First-principles data

Sc3HfSi8 (Pmm2)
functional: Eliashberg theory (on r2SCAN's linear response, with PBEsol's spin-orbit correction)
λep⟨(ħω)²⟩ in r²SCAN, including any correction for spin–orbit coupling: 309 meV²
r2SCAN logarithmically averaged phonon energy ħω_log, with the spin-orbit coupling correction if any: 26.0 meV

HfBeSi (P6₃/mmc)
functional: the Boltzmann equation for a metal (on r2SCAN's electron-phonon coupling, with PBEsol's spin-orbit correction)
electron MFP at room temperature (r²SCAN, incl. SOC correction if any): 30.3 nm
intrinsic (phonon-limited) resistivity ρe-ph at room temperature (r²SCAN plus SOC correction, if any): 20.41 μΩ·cm
300 K resistivity of 8-nm-wide square nanowires from r2SCAN, corrected for spin-orbit interaction where applicable: 65.2 μΩ·cm
Drude momentum relaxation time of electrons at room temperature in r2SCAN, with any spin-orbit coupling correction included: 58.9 fs
electrical resistivity anisotropy ratio (max/min): 1.27
e-ph-limited resistivity at room temperature, minimised over current direction: 17.50 μΩ·cm

Sr₄ZrTi₃O₁₂ (I4mm)
functional: HSE
calculated density: 5.18 g/cc
decomposition energy ΔEd (compound minus competing phases): 21 meV/atom

Mg₂In₂TeS₄ (P-3m1), (0001)-oriented surface
functional: r2SCAN+rVV10
surface formation energy: 0.1 J/m²

Y₂MnFeO₆ (P2₁/c)
functional: Boltzmann equation in r2SCAN
remark: without scattering by electrons or spins
κL anisotropy (max/min) at room temperature from the r²SCAN phonon BTE: 1.30
lattice thermal conductivity along the least conductive direction at room temperature (BTE, r2SCAN): 3.62 W/m·K
average κL at room temperature (BTE, r2SCAN): 4.08 W/m·K

PbLa2Te4 (C2/m)
functional: r2SCAN+rVV10
calculated density: 5.95 g/cc
decomposition energy ΔEd (compound minus competing phases): 113 meV/atom
E_coh: 4.46 eV atom⁻¹

Nb₅Ga₃ (I4/mcm), (411)-oriented surface
functional: GGA-PBEsol
surface formation energy: 2.4 J/m²

SrNb₂O₄ (Pbcm)
functional: r²SCAN
computed band-gap energy: 1.3 eV